Calculated properties

LAK with a full core hole on r2SCAN geometries run on amorphous In-Ga-Zn oxide (In:Ga:Zn = 5:1:3), O atom (of a hydroxyl; neighbours Ga at 1.92 Å (which has 4 O), Zn at 2.04 Å (4 O), In at 2.47 Å (6 O); H at 1.002 Å; 1.0 Å from the defect) at interstitial H (charge +1; as a hydroxyl; nearest metals Zn at 2.2 Å, Ga at 2.4 Å, In at 2.5 Å, In at 2.8 Å and In at 2.9 Å) (remark: such values missed their lab check; a learned potential made the glass) finished: O K-edge onset energy relative to that of the same atom in the defect-free cell = 2.02 eV, shift in the center of gravity of the O K-edge absorption relative to the same atom without the defect = 0.88 eV
r2SCAN with a full core hole run on amorphous InGaZnO4 with a low mass density of 5.24 g cm⁻³, O atom (neighbours Ga at 1.84 Å (which has 4 O), Zn at 1.88 Å (3 O), In at 2.15 Å (5 O); 2.98 Å from the defect) at an O vacancy (charge +2; the missing O was bonded to 1 In, 1 Ga and 1 Zn; nearest metals In at 2.2 Å, Zn at 2.2 Å, Ga at 2.8 Å, Zn at 3.1 Å and In at 3.5 Å) (remark: such values missed their lab check; a learned potential made the glass; includes a lasting rearrangement of the glass) finished: O K-edge onset energy relative to that of the same atom in the defect-free cell = 0.25 eV, shift in the center of gravity of the O K-edge absorption relative to the same atom without the defect = 0.12 eV
LAK with a full core hole on r2SCAN geometries run on amorphous mixed oxide of indium, gallium and zinc in the atomic proportions 1:3:2, O atom (of a hydroxyl; neighbours Ga at 1.88 Å (which has 4 O), Zn at 1.97 Å (4 O), Zn at 2.39 Å (5 O); H at 0.981 Å; 0.98 Å from the defect) at interstitial H (charge +1; as a hydroxyl; nearest metals Ga at 2.3 Å, Zn at 2.4 Å, Zn at 2.7 Å, Zn at 2.7 Å and Ga at 3.2 Å) (remark: such values missed their lab check; a learned potential made the glass) finished: O K-edge onset energy relative to that of the same atom in the defect-free cell = 2.28 eV, shift in the center of gravity of the O K-edge absorption relative to the same atom without the defect = 0.82 eV
LAK with a full core hole on r2SCAN geometries run on amorphous mixed oxide of indium, gallium and zinc in the atomic proportions 2:1:1, O atom (neighbours In at 2.06 Å (which has 5 O), In at 2.13 Å (6 O), In at 2.15 Å (5 O); 2.97 Å from the defect) at an O vacancy (charge +2; the missing O was bonded to 1 In and 2 Ga; nearest metals In at 2.1 Å, Ga at 2.6 Å, Ga at 2.7 Å, Zn at 3.2 Å and In at 3.3 Å) (remark: such values missed their lab check; a learned potential made the glass) finished: O K-edge onset energy relative to that of the same atom in the defect-free cell = -0.42 eV, shift in the center of gravity of the O K-edge absorption relative to the same atom without the defect = -0.10 eV
r2SCAN with half a core hole run on amorphous mixed oxide of indium, gallium and zinc in the atomic proportions 3:1:2, O atom (neighbours Ga at 1.91 Å (which has 4 O), In at 2.14 Å (5 O), In at 2.14 Å (5 O); 2.58 Å from the defect) at an O vacancy (charge +2; the missing O was bonded to 3 In; nearest metals In at 2.1 Å, In at 2.2 Å, In at 2.6 Å, In at 2.7 Å and Zn at 3.6 Å) (remark: such values missed their lab check; a learned potential made the glass) finished: O K-edge onset energy relative to that of the same atom in the defect-free cell = -0.26 eV, shift in the center of gravity of the O K-edge absorption relative to the same atom without the defect = -0.26 eV
r2SCAN with half a core hole run on amorphous mixed oxide of indium, gallium and zinc in the atomic proportions 5:1:6, O atom (of a hydroxyl; neighbours Ga at 2.05 Å (which has 5 O), Zn at 2.12 Å (5 O), In at 2.22 Å (5 O); H at 0.984 Å; 0.98 Å from the defect) at interstitial H (charge +1; as a hydroxyl; nearest metals Zn at 2.6 Å, Ga at 2.7 Å, Zn at 2.8 Å, Zn at 2.8 Å and In at 2.9 Å) (remark: such values missed their lab check; a learned potential made the glass) finished: O K-edge onset energy relative to that of the same atom in the defect-free cell = 2.72 eV, shift in the center of gravity of the O K-edge absorption relative to the same atom without the defect = 1.39 eV
LAK with a full core hole on r2SCAN geometries run on amorphous mixed oxide of indium, gallium and zinc in the atomic proportions 1:1:4, O atom (neighbours Zn at 1.91 Å (which has 3 O), Zn at 1.96 Å (4 O), Zn at 1.98 Å (4 O), Zn at 2.02 Å (4 O); 2.9 Å from the defect) at an O vacancy (charge +2; the missing O was bonded to 1 In, 1 Ga and 1 Zn; nearest metals In at 2.2 Å, Zn at 2.3 Å, Ga at 2.8 Å, Zn at 3.1 Å and Zn at 3.4 Å) (remark: such values missed their lab check; a learned potential made the glass) finished: O K-edge onset energy relative to that of the same atom in the defect-free cell = -0.09 eV, shift in the center of gravity of the O K-edge absorption relative to the same atom without the defect = -0.13 eV
r2SCAN with half a core hole run on Ga2O3 (amorphous), O atom (of a hydroxyl; neighbours Ga at 1.84 Å (which has 4 O), Ga at 1.87 Å (5 O); H at 1.006 Å; 1.01 Å from the defect) at interstitial H (charge +1; as a hydroxyl; nearest metals Ga at 2.3 Å, Ga at 2.4 Å, Ga at 2.4 Å, Ga at 2.8 Å and Ga at 3.0 Å) (remark: such values missed their lab check; a learned potential made the glass) finished: O K-edge onset energy relative to that of the same atom in the defect-free cell = 2.40 eV, shift in the center of gravity of the O K-edge absorption relative to the same atom without the defect = 1.80 eV
r2SCAN with half a core hole run on amorphous In-Zn mixed oxide with a molar In-to-Zn ratio of 1:1, O atom (of a hydroxyl; neighbours Zn at 2.08 Å (which has 4 O), Zn at 2.08 Å (4 O), Zn at 2.23 Å (4 O); H at 0.971 Å; 0.97 Å from the defect) at interstitial H (charge +1; as a hydroxyl; nearest metals Zn at 2.5 Å, Zn at 2.6 Å, Zn at 2.6 Å, Zn at 2.7 Å and Zn at 2.7 Å) (remark: such values missed their lab check; a learned potential made the glass; the structure isn't a minimum in HSE06; includes a lasting rearrangement of the glass) finished: O K-edge onset energy relative to that of the same atom in the defect-free cell = 2.29 eV, shift in the center of gravity of the O K-edge absorption relative to the same atom without the defect = 1.22 eV
r2SCAN with a full core hole run on amorphous mixed oxide of indium, gallium and zinc in the atomic proportions 1:1:2, O atom (neighbours Zn at 1.98 Å (which has 3 O), In at 2.08 Å (6 O), In at 2.16 Å (6 O); 3.37 Å from the defect) at an O vacancy (charge 0; the missing O was bonded to 1 In and 2 Zn; nearest metals In at 1.8 Å, Zn at 1.8 Å, Zn at 2.2 Å, Zn at 2.8 Å and In at 3.4 Å) (remark: such values missed their lab check; a learned potential made the glass) finished: O K-edge onset energy relative to that of the same atom in the defect-free cell = -0.69 eV, shift in the center of gravity of the O K-edge absorption relative to the same atom without the defect = 0.09 eV
r2SCAN with a full core hole run on amorphous mixed oxide of indium, gallium and zinc in the atomic proportions 10:1:1, O atom (of a hydroxyl; neighbours In at 2.13 Å (which has 6 O), In at 2.25 Å (6 O), In at 2.34 Å (6 O); H at 1.008 Å; 1.01 Å from the defect) at interstitial H (charge +1; as a hydroxyl; nearest metals Zn at 2.2 Å, In at 2.6 Å, In at 2.7 Å, In at 2.8 Å and In at 2.9 Å) (remark: such values missed their lab check; a learned potential made the glass) finished: O K-edge onset energy relative to that of the same atom in the defect-free cell = 1.90 eV, shift in the center of gravity of the O K-edge absorption relative to the same atom without the defect = 1.30 eV
LAK with a full core hole on r2SCAN geometries run on amorphous mixed oxide of indium, gallium and zinc in the atomic proportions 4:2:3, O atom (neighbours Ga at 1.86 Å (which has 4 O), Ga at 1.90 Å (4 O), In at 2.18 Å (5 O); 2.46 Å from the defect) at an O vacancy (charge 0; the missing O was bonded to 3 In; nearest metals In at 1.6 Å, In at 2.0 Å, In at 2.2 Å, Ga at 3.0 Å and Zn at 3.2 Å) (remark: such values missed their lab check; a learned potential made the glass) finished: O K-edge onset energy relative to that of the same atom in the defect-free cell = -0.20 eV, shift in the center of gravity of the O K-edge absorption relative to the same atom without the defect = -0.02 eV
r2SCAN with half a core hole run on amorphous mixed oxide of indium, gallium and zinc in the atomic proportions 4:1:1, O atom (neighbours Ga at 1.88 Å (which has 4 O), In at 2.10 Å (5 O), In at 2.11 Å (4 O); 2.62 Å from the defect) at an O vacancy (charge 0; the missing O was bonded to 4 In; nearest metals In at 1.7 Å, In at 1.9 Å, In at 2.4 Å, In at 2.7 Å and In at 3.5 Å) (remark: such values missed their lab check; a learned potential made the glass) finished: O K-edge onset energy relative to that of the same atom in the defect-free cell = -0.50 eV, shift in the center of gravity of the O K-edge absorption relative to the same atom without the defect = -0.47 eV
r2SCAN with half a core hole run on amorphous In2O3, O atom (neighbours In at 2.13 Å (which has 5 O), In at 2.24 Å (5 O), In at 2.29 Å (5 O), In at 2.52 Å (6 O); 2.71 Å from the defect) at an O vacancy (charge +2; the missing O was bonded to 3 In; nearest metals In at 2.2 Å, In at 2.4 Å, In at 2.6 Å, In at 3.2 Å and In at 3.6 Å) (remark: such values missed their lab check; a learned potential made the glass) finished: O K-edge onset energy relative to that of the same atom in the defect-free cell = 0.06 eV, shift in the center of gravity of the O K-edge absorption relative to the same atom without the defect = 0.10 eV
LAK with a full core hole on r2SCAN geometries run on amorphous mixed oxide of indium, gallium and zinc in the atomic proportions 1:3:6, O atom (of a hydroxyl; neighbours Zn at 2.00 Å (which has 4 O), Zn at 2.12 Å (5 O), Zn at 2.19 Å (5 O); H at 0.990 Å; 0.99 Å from the defect) at interstitial H (charge +1; as a hydroxyl; nearest metals Zn at 2.4 Å, Zn at 2.5 Å, Zn at 2.6 Å, Zn at 2.8 Å and Zn at 2.9 Å) (remark: such values missed their lab check; a learned potential made the glass; includes a lasting rearrangement of the glass) finished: O K-edge onset energy relative to that of the same atom in the defect-free cell = 1.26 eV, shift in the center of gravity of the O K-edge absorption relative to the same atom without the defect = 0.57 eV
r2SCAN with half a core hole run on amorphous In-Ga mixed oxide with a molar In-to-Ga ratio of 1:1, O atom (neighbours Ga at 1.89 Å (which has 4 O), In at 2.05 Å (4 O), In at 2.10 Å (5 O); 2.53 Å from the defect) at an O vacancy (charge +2; the missing O was bonded to 3 In and 1 Ga; nearest metals In at 2.2 Å, Ga at 2.3 Å, In at 2.5 Å, In at 2.6 Å and Ga at 3.8 Å) (remark: such values missed their lab check; a learned potential made the glass) finished: O K-edge onset energy relative to that of the same atom in the defect-free cell = -0.39 eV, shift in the center of gravity of the O K-edge absorption relative to the same atom without the defect = -0.35 eV
r2SCAN with a full core hole run on amorphous mixed oxide of indium, gallium and zinc in the atomic proportions 2:1:2, O atom (neighbours Ga at 1.88 Å (which has 4 O), Zn at 2.07 Å (4 O), In at 2.25 Å (6 O), In at 2.37 Å (5 O); 2.31 Å from the defect) at an O vacancy (charge +2; the missing O was bonded to 2 In and 1 Zn; nearest metals In at 2.1 Å, In at 2.4 Å, Zn at 2.7 Å, Ga at 3.1 Å and Zn at 3.4 Å) (remark: such values missed their lab check; a learned potential made the glass) finished: O K-edge onset energy relative to that of the same atom in the defect-free cell = -0.98 eV, shift in the center of gravity of the O K-edge absorption relative to the same atom without the defect = -0.42 eV
r2SCAN with half a core hole run on amorphous In-Ga mixed oxide with a molar In-to-Ga ratio of 3:1, O atom (neighbours Ga at 1.86 Å (which has 4 O), In at 2.13 Å (5 O), In at 2.21 Å (5 O); 2.43 Å from the defect) at an O vacancy (charge +2; the missing O was bonded to 3 In and 1 Ga; nearest metals In at 2.2 Å, Ga at 2.3 Å, In at 2.3 Å, In at 2.8 Å and Ga at 3.1 Å) (remark: such values missed their lab check; a learned potential made the glass) finished: O K-edge onset energy relative to that of the same atom in the defect-free cell = 0.06 eV, shift in the center of gravity of the O K-edge absorption relative to the same atom without the defect = -0.10 eV